r²SCAN run on Ba2GdNbO6 [I4/m] (remark: the magnetic order is undecided) finished: net magnetic moment μ = 0.70 μB/atom
r²SCAN run on BiFeO3 [Pna21] finished: net magnetic moment μ = 0.00 μB/atom [experiment: BiFeO3 (perovskite): saturation moment per atom = 0.01 μB (in a saturating field, 5 K, weak ferromagnetism of canted antiferromagnet, epitaxial film, SQUID magnetometry)]
r²SCAN run on Ca2DyPt7P3 [I-4m2] (remark: 4f moments left out) finished: net magnetic moment μ = 0.00 μB/atom
r2SCAN+rVV10 run on VTc2O8 [C2/m] finished: net magnetic moment μ = 0.00 μB/atom